nickel–yttrium neutral-atom pair in isolation, lowest-lying state found, measured from the free-atom dissociation limit
functional: scalar-relativistic r2SCAN
remark: not checked against measurements
interaction energy at a separation of 0.25 Å: 11062.7 eV
interaction energy at a separation of 0.3 Å: 7197.6 eV
interaction energy at a separation of 0.35 Å: 4788.2 eV
interaction energy at a separation of 0.4 Å: 3336.7 eV
interaction energy at a separation of 0.45 Å: 2387.2 eV
interaction energy at a separation of 0.5 Å: 1738.4 eV